DFT results

[HSE06 on r²SCAN geometries] SiGe (F-43m) with Sn on 3.12% of the Si sites (7.3×10²⁰ cm⁻³), ordered alloy, periodic array of neutral dopants, at the undoped r2SCAN lattice, no spin-orbit coupling (remark: not checked against measurements): band velocity relative to the undoped band's (corrected for the array's band folding, conduction band, at the level that one electron per dopant would reach) = 1, spectral weight kept by the unfolded band (conduction band, at the level that one electron per dopant would reach) = 98 %, share of the band on Sn (conduction band, at the level that one electron per dopant would reach) = 1.7 %, share of the band on the replaced atom before doping (conduction band, at the level that one electron per dopant would reach) = 1.5 %
[TASK on r²SCAN geometries] β-Ga₂O₃ (C2/m) with 4.17% Ti occupancy of the Ga sublattice (N_Ti = 1.6×10²¹ cm⁻³), neutral dopant in a periodic supercell, site coordinated by 6 O, undoped r2SCAN lattice parameters, Cs site symmetry, without SOC (remark: not checked against measurements): band velocity relative to the undoped band's (corrected for the array's band folding, conduction band, at the level that one electron per dopant would reach) = 0.97, spectral weight kept by the unfolded band (conduction band, at the level that one electron per dopant would reach) = 95 %, share of the band on Ti (conduction band, at the level that one electron per dopant would reach) = 1.8 %, share of the band on the replaced atom before doping (conduction band, at the level that one electron per dopant would reach) = 2.1 %
[HSE06 on r²SCAN geometries] Sn-doped SiGe (F-43m, 7.3×10²⁰ cm⁻³, 3.12% of Ge sites substituted), long-range-ordered alloy, regularly spaced neutral dopants, constrained to the pristine r2SCAN cell, no SO coupling (remark: not checked against measurements): band velocity relative to the undoped band's (corrected for the array's band folding, conduction band, at the level that one electron per dopant would reach) = 1, spectral weight kept by the unfolded band (conduction band, at the level that one electron per dopant would reach) = 99 %, share of the band on Sn (conduction band, at the level that one electron per dopant would reach) = 1.7 %, share of the band on the replaced atom before doping (conduction band, at the level that one electron per dopant would reach) = 1.7 %
[HSE06 on r²SCAN geometries] SiGe:C (F-43m, [C] = 1.5×10²¹ cm⁻³, 6.25% of the Si sublattice), long-range-ordered alloy, regularly spaced neutral dopants, constrained to the pristine r2SCAN cell, no SO coupling (remark: not checked against measurements): band velocity relative to the undoped band's (corrected for the array's band folding, conduction band, at the level that one electron per dopant would reach) = 0.93, spectral weight kept by the unfolded band (conduction band, at the level that one electron per dopant would reach) = 81 %, share of the band on C (conduction band, at the level that one electron per dopant would reach) = 5.4 %, share of the band on the replaced atom before doping (conduction band, at the level that one electron per dopant would reach) = 3.0 %
[LAK on r²SCAN geometries] S-doped GaAs (F-43m, 8.1×10²⁰ cm⁻³, 3.7% of As sites substituted), periodic charge-neutral doping, pristine r2SCAN lattice constants, SOC not included (remark: not checked against measurements): band velocity relative to the undoped band's (corrected for the array's band folding, at the Fermi surface) = 0.88, spectral weight kept by the unfolded band (at the Fermi surface) = 84 %, share of the band on S (at the Fermi surface) = 6.0 %, share of the band on the replaced atom before doping (at the Fermi surface) = 1.4 %
[HSE06 on r²SCAN geometries] Al-doped Si (Fd-3m, 3.12 at.% substitutional Al, 1.5×10²¹ cm⁻³), periodic charge-neutral doping, pristine r2SCAN lattice constants, SOC not included (remark: not checked against measurements): band velocity relative to the undoped band's (corrected for the array's band folding, at the Fermi surface) = 0.99, spectral weight kept by the unfolded band (at the Fermi surface) = 78 %, share of the band on Al (at the Fermi surface) = 6.6 %, share of the band on the replaced atom before doping (at the Fermi surface) = 3.1 %
[r2SCAN meta-GGA] InAs:Ge (F-43m, [Ge] = 1.1×10²¹ cm⁻³, 6.25% of the As sublattice), non-SOC calculation, ordered array of charge-neutral dopants, undoped r2SCAN+rVV10 cell parameters (remark: not checked against measurements): band velocity relative to the undoped band's (corrected for the array's band folding, at the Fermi surface) = 1.04, spectral weight kept by the unfolded band (at the Fermi surface) = 75 %, share of the band on Ge (at the Fermi surface) = 13 %, share of the band on the replaced atom before doping (at the Fermi surface) = 4.5 %
[TASK on r²SCAN geometries] Sn-doped Ge (Fd-3m, 8.1×10²⁰ cm⁻³, 1.85 at.% substitutional Sn), neutral dopants in a periodic supercell, undoped r2SCAN lattice parameters, without SOC, CBM taken at L (remark: not checked against measurements): band velocity relative to the undoped band's (corrected for the array's band folding, conduction band, at the level that one electron per dopant would reach) = 1, spectral weight kept by the unfolded band (conduction band, at the level that one electron per dopant would reach) = 98 %, share of the band on Sn (conduction band, at the level that one electron per dopant would reach) = 1.3 %, share of the band on the replaced atom before doping (conduction band, at the level that one electron per dopant would reach) = 1.9 %
[TASK on r²SCAN geometries] β-Ga₂O₃ (C2/m) with 2.78% Cl occupancy of the O sublattice (N_Cl = 1.6×10²¹ cm⁻³), periodically repeated neutral dopants, site with 3 Ga neighbors (1 tetrahedrally coordinated), r2SCAN lattice constants of the pristine host, site symmetry m, no SOC (remark: not checked against measurements): band velocity relative to the undoped band's (corrected for the array's band folding, at the Fermi surface) = 0.99, spectral weight kept by the unfolded band (at the Fermi surface) = 95 %, share of the band on Cl (at the Fermi surface) = 1.4 %, share of the band on the replaced atom before doping (at the Fermi surface) = 1.4 %
[r2SCAN meta-GGA] tetragonal SnO₂ (P42/mnm) with 6.25% of the Sn atoms replaced by Si (1.7×10²¹ cm⁻³), periodic charge-neutral doping, pristine r2SCAN lattice constants, SOC not included (remark: not checked against measurements): band velocity relative to the undoped band's (corrected for the array's band folding, conduction band, at the level that one electron per dopant would reach) = 0.98, spectral weight kept by the unfolded band (conduction band, at the level that one electron per dopant would reach) = 97 %, share of the band on Si (conduction band, at the level that one electron per dopant would reach) = 1.2 %, share of the band on the replaced atom before doping (conduction band, at the level that one electron per dopant would reach) = 3.2 %
[HSE06 on r²SCAN geometries] B-doped Si₃Ge (P-4m2, 1.5×10²¹ cm⁻³, 12.5% of Ge sites substituted), long-range-ordered alloy, regularly spaced neutral dopants, constrained to the pristine r2SCAN cell, no SO coupling (remark: not checked against measurements): band velocity relative to the undoped band's (corrected for the array's band folding, at the Fermi surface) = 1, spectral weight kept by the unfolded band (at the Fermi surface) = 97 %, share of the band on B (at the Fermi surface) = 3.0 %, share of the band on the replaced atom before doping (at the Fermi surface) = 4.2 %
[TASK on r²SCAN geometries] P63mc ZnO containing 2.6×10²¹ cm⁻³ of Zr_Zn substitutional defects (6.25% of Zn sites), periodic charge-neutral doping, pristine r2SCAN lattice constants, SOC not included (remark: not checked against measurements): band velocity relative to the undoped band's (corrected for the array's band folding, at the Fermi surface) = 0.94, spectral weight kept by the unfolded band (at the Fermi surface) = 84 %, share of the band on Zr (at the Fermi surface) = 6.8 %, share of the band on the replaced atom before doping (at the Fermi surface) = 2.6 %
[r2SCAN meta-GGA] R3m phase of InGaZnO₄ with aluminum impurities occupying 4% of the indium lattice sites (4.9×10²⁰ per cm³), crystalline, separate Ga and Zn layers, periodic dopants (q = 0), undoped r2SCAN cell, w/o SOC (remark: not checked against measurements): band velocity relative to the undoped band's (corrected for the array's band folding, conduction band, at the level that one electron per dopant would reach) = 0.99, spectral weight kept by the unfolded band (conduction band, at the level that one electron per dopant would reach) = 99 %, share of the band on Al (conduction band, at the level that one electron per dopant would reach) = 0.3 %, share of the band on the replaced atom before doping (conduction band, at the level that one electron per dopant would reach) = 1.2 %
[HSE06 on r²SCAN geometries] SiC (polytype 3C, space group F-43m, dopant B, Si-site dopant occupancy 6.25%, concentration 3.0×10²¹ cm⁻³), periodic charge-neutral doping, pristine r2SCAN lattice constants, SOC not included (remark: not checked against measurements): band velocity relative to the undoped band's (corrected for the array's band folding, at the Fermi surface) = 1.04, spectral weight kept by the unfolded band (at the Fermi surface) = 90 %, share of the band on B (at the Fermi surface) = 3.4 %, share of the band on the replaced atom before doping (at the Fermi surface) = 1.8 %
[LAK on r²SCAN geometries] Si (Fd-3m) with B on 0.463% of the Si sites (2.3×10²⁰ cm⁻³), periodic array of neutral dopants, at the undoped r2SCAN lattice, no spin-orbit coupling (remark: not checked against measurements): band velocity relative to the undoped band's (corrected for the array's band folding, at the Fermi surface) = 0.99, spectral weight kept by the unfolded band (at the Fermi surface) = 99 %, share of the band on B (at the Fermi surface) = 1.0 %, share of the band on the replaced atom before doping (at the Fermi surface) = 0.5 %
[HSE06 on r²SCAN geometries] Ga-doped 4H-SiC (P6₃mc, 1.3×10²¹ cm⁻³, 2.78% of C sites substituted), neutral dopant in a periodic supercell, hexagonal site with 4 Si neighbors, undoped r2SCAN lattice parameters, 3m site symmetry, without SOC (remark: not checked against measurements; another form is close in energy, and other methods may prefer it): band velocity relative to the undoped band's (corrected for the array's band folding, valence band, at the level that one hole per dopant would reach) = 0.92, spectral weight kept by the unfolded band (valence band, at the level that one hole per dopant would reach) = 74 %, share of the band on Ga (valence band, at the level that one hole per dopant would reach) = 0.6 %, share of the band on the replaced atom before doping (valence band, at the level that one hole per dopant would reach) = 2.1 %